HSE06 predicts that Be on In's site next to a vacancy of P in zinc-blende InP (F-43m) (remark: shallow levels aren't counted) has a most positive stable charge state of 2 e and a q<sub>min</sub> (most negative stable charge) of 0 e.